Calculated properties

tetragonal strontium orthogermanate (Sr2GeO4) (I4/mmm, #139) by r²SCAN => lowest optical phonon at the zone centre (negative if imaginary) 131.4 cm⁻¹, mean electronic relative permittivity 3.742, long-wavelength refractive index (mean over directions) 1.935, birefringence (extraordinary less ordinary index) -0.004
Pb3SnSe3Te (R3m), -1% biaxial strain in the (0001) plane by GGA-PBEsol => energy relative to the unstrained cell 1.293 meV/atom, mean in-plane stress, positive in tension -0.687 GPa
Mo3AsP2 (P-62c) by PET-OMat-S (machine-learned potential) => formation energy -0.51 eV/atom
orthorhombic VSiC2 (Pmn21, #31), lattice parameters set to WSiC2 values by GGA-PBEsol => density of states within about 0.2 eV of the Fermi level 0.684 states/eV per atom, spin polarisation near the Fermi level 18.40 %, largest spin moment on one atom 0.266 μB
tetragonal copper mercury indium selenide (CuHg2InSe4) (I-4, #82), (001) biaxial strain, ε = +1% by HSE => volume 27.2 Å³/atom
tetragonal magnesium acetylide (MgC2) (P42/mnm, #136), (001) biaxial strain, ε = +0.5% by r²SCAN => calculated smallest direct gap 3.283 eV
orthorhombic intermetallic W3ZnCd2Al6 (Fmmm, #69) by HSE => calculated band gap 0.00 eV
cubic calcium mercury fluoride (CaHg3F8) (Pm-3m, #221) by LDA => bulk modulus 118 GPa
trigonal lead cadmium tin sulfide (PbCdSnS3) (P3m1, #156) by MS2 (remark: doubtful) => electron effective mass 0.27 m_e
cubic intermetallic ZnRh2 (Fd-3m, #227) by r²SCAN => volume 15.1 Å³/atom
orthorhombic intermetallic Nb3Mo3Al2 (Pmm2, #25) by r²SCAN => volume 16.2 Å³/atom
Ge2SeTe (R3m) by LAK => calculated band gap 0.29 eV
tetragonal intermetallic HfTiNbSn (P4mm, #99) by PET-OMat-S (machine-learned potential) (remark: without LO-TO splitting) => highest zone-center phonon 243 cm-1
ZnLaAg2 (R-3m), on the lattice of MgLaAg2 by PET-OMAD-S (machine-learned potential) (remark: without LO-TO splitting) => highest zone-center phonon 132 cm-1
orthorhombic ordered Ga0.5Al0.5As0.75Sb0.25 (Fmm2, #42) by MACE-MPA-0 (machine-learned potential) => elastic Debye temperature 293.3 K
tetragonal barium copper arsenide (BaCu2As2) (P4/mmm, #123) by WC => density of states within about 0.2 eV of the Fermi level 0.415 states/eV per atom
Be5Zn (F-43m) by HSE => Poisson's ratio (Hill average) 0.129, longitudinal speed of sound in a polycrystal 8.956 km/s, transverse speed of sound in a polycrystal 5.845 km/s, elastic Debye temperature 915.2 K
rhombohedral Pb2Zn3S2Te3 (R3m, #160) by GGA-PBEsol => formation energy -0.34 eV/atom
cubic intermetallic Co3Ga (Fm-3m, #225) by MACE-MPA-0 (machine-learned potential) (remark: without LO-TO splitting) => highest zone-center phonon 222 cm-1
tetragonal intermetallic BaSrLaCa3 (I4/mmm, #139) by HSE12s => calculated band gap 0.00 eV
hexagonal gold carbide (Au2C) (P63/mmc, #194) by HSE => calculated band gap 0.00 eV
ZrRhSb (F-43m) by GGA-PBEsol => volume 20.4 Å³/atom
Fr5CuO2Po (P4/mmm), +1.5% uniaxial strain along [110] by r2SCAN+rVV10 => calculated band gap 0.28 eV
InHCl (Immm) by GGA-PBEsol (remark: without LO-TO splitting) => highest zone-center phonon 4236 cm-1
tetragonal intermetallic TiGaAl (P4/nmm, #129) by HSE => calculated band gap 0.00 eV
cubic aluminum nitride (AlN) (Fm-3m, #225), (001) biaxial strain, ε = +0.5% by WC => energy relative to the unstrained cell 0.520 meV/atom, mean in-plane stress, positive in tension 2.402 GPa
LuInN2 (I41/amd) by TASK => calculated band gap 1.99 eV
η-AuSn4 (Ccce, #68) by SevenNet-l3i5 (machine-learned potential) (remark: without LO-TO splitting) => highest zone-center phonon 117 cm-1
orthorhombic intermetallic BaAg2InSn (Imm2, #44) by PET-OMat-S (machine-learned potential) (remark: without LO-TO splitting) => highest zone-center phonon 146 cm-1
rhombohedral Pb3ZnS2Se2 (R3m, #160) by r²SCAN => electron effective mass 0.27 m_e
Y3Si2 (P4/mbm) by GGA-PBEsol (remark: without LO-TO splitting) => highest zone-center phonon 334 cm-1
hexagonal KBrCl2 (P63/mmc, #194) by GGA-PBEsol => mean electronic relative permittivity 2.628, long-wavelength refractive index (mean over directions) 1.621, birefringence (extraordinary less ordinary index) 0.568